First-principles data

| compound | method | remark | result |
|---|---|---|---|
| diffusion of N along the (101̄1)[12̄10] symmetric tilt GB in hcp Ru | r2SCAN meta-GGA | this method missed its lab check | N_i migration barrier, [12̄10] direction 0.89 eV; N_i migration barrier, [101̄2̄] direction 1.68 eV |
| N diffusion along the Σ = 5 symmetrical [001] tilt boundary on the (310) plane in body-centred cubic Mo | RPBE | the same calculation in r2SCAN missed its lab check | N_i migration barrier, [001] direction 1.03 eV; N_i migration barrier, [13̄0] direction 1.12 eV |